Simulation summary

formula & method & remark & result \\
\hline
Si$_{0.5}$B$_{0.27}$Mg$_{0.23}$O$_{1.4}$N$_{0.16}$ glass & r2SCAN+rVV10 & a learned potential made the glass & average bond distance 1.697 angstrom; energy of formation ΔE$_{f}$ -2.63 eV atom⁻¹ \\
(SiO$_{2}$)$_{0.68}$(Al$_{2}$O$_{3}$)$_{0.267}$(Y$_{2}$O$_{3}$)$_{0.053}$ glass & a learned potential & - & density 2.660 g/cm3; total atomic number density 72.88 atoms/nm³; average cation coordination number 4.303 \\
Si$_{0.56}$Al$_{0.23}$B$_{0.21}$O$_{0.97}$N$_{0.54}$ glass & r2SCAN with HSE06's shift & a learned potential made the glass & computed optical band gap (Tauc) 5.36 eV; index of refraction at 633 nm 1.713 \\
amorphous Si77Zr14Y9 oxynitride with 47% N & r2SCAN+rVV10 & a learned potential made the glass & density 3.381 g/cm3; Young modulus 144 GPa; average cation coordination number 4.49; average bond distance 1.870 angstrom; energy of formation ΔE$_{f}$ -2.17 eV atom⁻¹ \\
(SiO$_{2}$)$_{0.765}$(B$_{2}$O$_{3}$)$_{0.204}$(P$_{2}$O$_{5}$)$_{0.031}$ glass & r2SCAN with HSE06's shift & a learned potential made the glass & computed optical band gap (Tauc) 8.17 eV; index of refraction at 633 nm 1.457 \\
Ge$_{36}$Te$_{30}$Se$_{34}$ glass (at.%) & r2SCAN with HSE06's shift & a learned potential made the glass & index of refraction at 1550 nm 3.376 \\
amorphous Ge20Se40Te40 & r2SCAN with HSE06's shift & a learned potential made the glass & index of refraction at 1550 nm 3.180 \\
Sn$_{15}$As$_{50}$Te$_{35}$ glass (at.%) & r2SCAN with HSE06's shift & a learned potential made the glass & index of refraction at 1550 nm 4.717 \\
As$_{29}$Te$_{14.2}$S$_{56.8}$ glass (at.%) & r2SCAN+D3 & a learned potential made the glass & computed bandgap without tail states 1.63 eV \\
(SiO$_{2}$)$_{0.809}$(B$_{2}$O$_{3}$)$_{0.124}$(CaO)$_{0.067}$ glass & r2SCAN+rVV10 & a learned potential made the glass & density 2.168 g/cm3; Young modulus 50.6 GPa; average cation coordination number 3.88; average bond distance 1.643 angstrom; energy of formation ΔE$_{f}$ -2.90 eV atom⁻¹ \\
(HfO$_{2}$)$_{0.765}$(Lu$_{2}$O$_{3}$)$_{0.235}$ glass & r2SCAN & a learned potential made the glass & DC dielectric constant 17.2 \\
(La$_{2}$O$_{3}$)$_{0.538}$(BaO)$_{0.308}$(HfO$_{2}$)$_{0.154}$ glass & r2SCAN+rVV10 & a learned potential made the glass & density 6.286 g/cm3; Young modulus 69.1 GPa; average cation coordination number 6.27; average bond distance 2.473 angstrom; energy of formation ΔE$_{f}$ -3.54 eV atom⁻¹ \\
SiO$_{1.66}$N$_{0.23}$ glass & r2SCAN & a learned potential made the glass & DC dielectric constant 4.41 \\
(La$_{2}$O$_{3}$)$_{0.399}$(TiO$_{2}$)$_{0.601}$ glass & r2SCAN with HSE06's shift & a learned potential made the glass & computed optical band gap (Tauc) 4.64 eV; index of refraction at 633 nm 2.137 \\
non-crystalline Ca$_{68}$Zr$_{20}$Mo$_{12}$ (at.%) & r2SCAN & a learned potential made the glass & density 2.643 g/cm3; average CN 12.2; average bond distance 3.661 angstrom; energy of formation ΔE$_{f}$ 0.209 eV atom⁻¹ \\
Ge$_{24}$Te$_{26}$Se$_{50}$ glass (at.%) & r2SCAN+rVV10 & a learned potential made the glass & density 4.562 g/cm3; Young modulus 16.0 GPa; average CN 2.50; average bond distance 2.467 angstrom; energy of formation ΔE$_{f}$ -0.107 eV atom⁻¹ \\
Hf$_{0.7}$Si$_{0.3}$O$_{0.8}$N$_{0.8}$ glass & r2SCAN & a learned potential made the glass & DC dielectric constant 18.9 \\
amorphous Si60B25P15 oxide & r2SCAN & a learned potential made the glass & DC dielectric constant 4.08 \\
(SiO$_{2}$)$_{0.59}$(Al$_{2}$O$_{3}$)$_{0.102}$(B$_{2}$O$_{3}$)$_{0.102}$(MgO)$_{0.205}$ glass & r2SCAN+rVV10 & a learned potential made the glass & density 2.499 g/cm3; Young modulus 75.9 GPa; average cation coordination number 4.03; average bond distance 1.708 angstrom; energy of formation ΔE$_{f}$ -2.93 eV atom⁻¹ \\
Si$_{0.9}$Mg$_{0.1}$O$_{1.5}$N$_{0.27}$ glass & r2SCAN+rVV10 & a learned potential made the glass & density 2.370 g/cm3; Young modulus 83.7 GPa; average cation coordination number 4.01; average bond distance 1.686 angstrom; energy of formation ΔE$_{f}$ -2.61 eV atom⁻¹ \\
(ZnO)$_{0.75}$(WO$_{3}$)$_{0.2}$(MgO)$_{0.05}$ glass & r2SCAN & a learned potential made the glass & DC dielectric constant 13.0 \\
(HfO$_{2}$)$_{0.473}$(SiO$_{2}$)$_{0.429}$(Al$_{2}$O$_{3}$)$_{0.099}$ glass & r2SCAN & a learned potential made the glass & DC dielectric constant 9.29 \\
Si$_{0.91}$Al$_{0.09}$O$_{0.43}$N$_{1.01}$ glass & r2SCAN+rVV10 & a learned potential made the glass & density 2.938 g/cm3; Young modulus 202 GPa; average cation coordination number 4.05; average bond distance 1.729 angstrom; energy of formation ΔE$_{f}$ -1.57 eV atom⁻¹ \\
amorphous Ge50Se50 & r2SCAN with HSE06's shift & a learned potential made the glass; this method failed a lab check: Tauc gap, between like materials & computed optical band gap (Tauc) 0.841 eV \\